Simulation summary

We ran CCSD(T)//ωB97X-D3(BJ) on the removal of one bromine atom from an isolated AsClBr2 molecule to leave AsClBr (remark: not checked against measurements) and found that its dissociation energy at 0 K is 2.50 eV.
When the gas-phase dissociation IrCp(CO)(N2) → IrCp(N2) + CO is calculated with B2GP-PLYP-D3(BJ)//ωB97X-D3(BJ) (remark: not checked against measurements), the dissociation energy at 0 K is 3.09 eV.
We ran r²SCAN-D4//ωB97X-D3(BJ) on the gas-phase dissociation Ru(allyl)Br(CO)3 → Ru(allyl)Br(CO)2 + CO (remark: not checked against measurements) and found that its dissociation energy at 0 K is 1.58 eV.
When the gas-phase dissociation Ni(acac)2 → Ni(acac) + acac (acac: acetylacetonato) is calculated with ωB97M-V//ωB97X-D3(BJ) (remark: not checked against measurements; a ground state's spin is unsure; spin-contaminated), the dissociation energy at 0 K is 3.74 eV.
When the gas-phase dissociation AlMe(nPr) → AlMe + nPr is calculated with r²SCAN-D4//ωB97X-D3(BJ) (remark: not checked against measurements), the dissociation energy at 0 K is 1.75 eV.
We ran PBE0-D3(BJ)//ωB97X-D3(BJ) on the gas-phase dissociation Sn(tBu)(NMe2)2 → Sn(tBu)(NMe2) + NMe2 (remark: not checked against measurements) and found that its dissociation energy at 0 K is 1.18 eV.
We ran r²SCAN-D4//ωB97X-D3(BJ) on bond scission in a free Mn(CO)3 molecule to form Mn(CO)2 and CO (remark: not checked against measurements) and found that its dissociation energy at 0 K is 1.12 eV.
We ran B2GP-PLYP-D3(BJ)//ωB97X-D3(BJ) on the reaction TaCl(g) → Ta(g) + Cl(g) (remark: not checked against measurements; a ground state's spin is unsure; spin-contaminated; an atom's spin-orbit lowering may be too small) and found that its dissociation energy at 0 K is 4.26 eV.
We ran B2GP-PLYP-D3(BJ)//ωB97X-D3(BJ) on the gas-phase dissociation TeCl → Te + Cl (remark: not checked against measurements) and found that its dissociation energy at 0 K is 2.57 eV.
We ran PBE0-D3(BJ)//ωB97X-D3(BJ) on the gas-phase dissociation SnMeF → SnF + CH3 (remark: not checked against measurements) and found that its dissociation energy at 0 K is 2.36 eV.
When bond scission in a free ZrCl3(NC4H8) molecule to form ZrCl3 and NC4H8 (ligand: pyrrolidino) is calculated with ωB97M-V//ωB97X-D3(BJ) (remark: not checked against measurements), the dissociation energy at 0 K is 3.79 eV.
When bond scission in a free SnF4(PH3) molecule to form SnF4 and PH3 is calculated with r²SCAN-D4//ωB97X-D3(BJ) (remark: not checked against measurements), the dissociation energy at 0 K is 0.63 eV.
When the gas-phase dissociation SnMe3F → SnMe2F + CH3 is calculated with PBE0-D3(BJ)//ωB97X-D3(BJ) (remark: not checked against measurements), the dissociation energy at 0 K is 2.87 eV.
We ran r²SCAN-D4//ωB97X-D3(BJ) on the gas-phase dissociation Sb(OMe)3 → Sb(OMe)2 + OCH3 (remark: not checked against measurements) and found that its dissociation energy at 0 K is 3.03 eV.
We ran r²SCAN-D4//ωB97X-D3(BJ) on the removal of one fluorine atom from an isolated GeF2(OH)2 molecule to leave GeF(OH)2 (remark: not checked against measurements) and found that its dissociation energy at 0 K is 5.28 eV.
When the gas-phase dissociation GaMeBr → GaMe + Br is calculated with B2GP-PLYP-D3(BJ)//ωB97X-D3(BJ) (remark: not checked against measurements), the dissociation energy at 0 K is 2.39 eV.
When the gas-phase dissociation triazole → C2H2N3 (SMILES C1=NC=N[N]1) + H (parent molecule: 1,2,4-triazole) is calculated with r²SCAN-D4//ωB97X-D3(BJ) (remark: not checked against measurements), the dissociation energy at 0 K is 4.55 eV.
When the gas-phase dissociation TaCl4(NHtBu) → TaCl3(NHtBu) + Cl is calculated with ωB97M-V//ωB97X-D3(BJ) (remark: not checked against measurements), the dissociation energy at 0 K is 3.65 eV.
When the gas-phase dissociation WF6(SMe2) → WF5(SMe2) + F is calculated with PBE0-D3(BJ)//ωB97X-D3(BJ) (remark: not checked against measurements), the dissociation energy at 0 K is 3.83 eV.
We ran PBE0-D3(BJ)//ωB97X-D3(BJ) on the removal of one chlorine atom from an isolated ZnCl2(NH3) molecule to leave ZnCl(NH3) (remark: not checked against measurements) and found that its dissociation energy at 0 K is 4.58 eV.
We ran PBE0-D3(BJ)//ωB97X-D3(BJ) on the gas-phase dissociation GeH3(NMe2) → GeH3 + NMe2 (remark: not checked against measurements) and found that its dissociation energy at 0 K is 2.87 eV.
When the reaction CrO(g) → Cr(g) + O(g) is calculated with r²SCAN-D4//ωB97X-D3(BJ) (remark: not checked against measurements), the dissociation energy at 0 K is 4.67 eV.
We ran CCSD(T)//ωB97X-D3(BJ) on the gas-phase dissociation Ga(MeCp) → Ga + MeCp (remark: not checked against measurements) and found that its dissociation energy at 0 K is 3.58 eV.
When bond scission in a free CoF(OH) molecule to form CoF and OH is calculated with PBE0-D3(BJ)//ωB97X-D3(BJ) (remark: not checked against measurements; a ground state's spin is unsure), the dissociation energy at 0 K is 4.19 eV.